Simulation summary

compound	space group	system	functional	mean distance to the nearest neighbour [Å]	distance between the film's outermost nuclei [Å]	shortest distance between two atoms [Å]
Zr-Mn-Pt compound ZrMnPt2	I-4m2, No. 119	(100) face, t_film = 3.9 Å	PBEsol	2.660	3.881	2.640
Nb-Ir-Pt compound Nb3IrPt2	P4/mmm, No. 123	(101) face, t_film = 10.9 Å	r2SCAN	2.731	9.893	2.651
Li-Sc-Au-Al compound LiScAuAl	F-43m, No. 216	(110) face, t_film = 9.0 Å	r2SCAN	2.679	9.738	2.591
La2RuFeSi4	Amm2	(010) surface, 8.4 Å film	PBEsol	2.499	6.637	2.273
half-Heusler ScNiSb(110) surface	F-43m, No. 216	t_film = 6.4 Å	r2SCAN	2.547	4.588	2.456
Ta-Mo compound Ta3Mo	P21/m, No. 11	(100) face, t_film = 10.6 Å	r2SCAN	2.693	9.045	2.534
Pd7SnGe2	I4/mmm	(100) surface, 4.0 Å film	r2SCAN	2.534	2.248	2.460
La-Ag-Al compound LaAg3Al	I4mm, No. 107	(100) face, t_film = 4.3 Å	r2SCAN	2.717	2.640	2.596